Simulation summary

beta-Ga2O3, gallium vacancy next to a sulfur-for-oxygen substitution, Ga site of CN 4 (mean Ga–O 1.84 Å) plus O site of CN 4 (mean O–Ga 2.01 Å), net spin 1 μB at charge +2, 0 μB at charge +1, metastable at charges +2 and +1 by DD-r²SCAN (remark: it has rearranged away from the named sites; one charge is never the lowest (negative U); the same atoms are lower as another defect; the host also self-traps holes; such values missed their lab check) → emission bandwidth at 0 K for hole capture by a center of charge +1 0.54 eV
Nb in Im-3m, self-supporting film (orientation (110), thickness 0.7 nm), 3 atomic layers thick, top surface covered by an ordered hydrogen overlayer at 6.4 atoms nm⁻² by RPBE on rescaled r²SCAN geometries → DOS at EF per conductor atom 1.21 states/(eV atom)
W in Im-3m, Ir on W's site at the top of the slip by 1/2[11-1] on (112) by r2SCAN (remark: not checked against measurements) → segregation energy at the site closest to the fault plane (negative = bound) -1.338 eV
monoclinic HfO2 in P2_1/c, bromine-for-oxygen substitution, charge 0, spin 1/2, on the O site with 3 Hf at a mean 2.08 Å, about C1 symmetry, nucleus: Hf with 7 O at 2.04 to 2.23 Å, 3.24 Å from the atom with the most spin by r²SCAN on HSE06 geometries (remark: hardly checked against measurements for such a metal; the orbital term is left out, and may be large; the isotropic part lacks core polarization) → isotropic hyperfine coupling constant of ¹⁷⁷Hf 3.06 MHz, dipolar ¹⁷⁷Hf hyperfine coupling constant T (A∥ = a_iso + 2T) -0.44 MHz
H_i in the interfacial region of GeO2 on Ge(001), interface 2, depth 0.3 Å (a-GeO2), coordinated by 1 O at charge +1 and by 1 Ge at charge -1, EF = Ge VBM, H2 reference molecules by r2SCAN (remark: one site in one model; not checked against measurements) → formation energy of the +1 charge state -0.19 eV
4H-SiC(000-1), with one F on each top C atom, etch step (*Si)3CF + HF(g) → (*Si)2CHF + *SiF (HF breaking the C-Si back bond), 0.98 nm² cell by RPBE//r²SCAN+rVV10 (remark: not checked against measurements; on the hexagonally stacked one of this polytype's two terraces) → pre-reaction adsorption energy (negative = favorable) 0.04 eV
β-N4Si3, osmium-for-silicon substitution, charge +1, spin 1/2, about Cs symmetry, nucleus: Si with 4 N at 1.71 to 1.75 Å, 3.06 Å from the atom with the most spin, mean of 2 alike by r²SCAN on HSE06 geometries (remark: the isotropic part lacks core polarization) → ²⁹Si isotropic hf coupling (Axx + Ayy + Azz)/3 5.23 MHz, ²⁹Si dipolar hyperfine coupling T (A∥ = a_iso + 2T) -0.49 MHz
intermediate of the gas-phase ligand exchange Ti(N(CH3)2)4 + SiH2Cl2 → TiH(N(CH3)2)3 + SiHCl2N(CH3)2, total spin 0, having both the existing and the new bonds by PW6B95-D3(BJ)//ωB97X-D3(BJ) (remark: not checked against measurements) → ΔH(298 K) relative to separated reactants -19.3 kJ/mol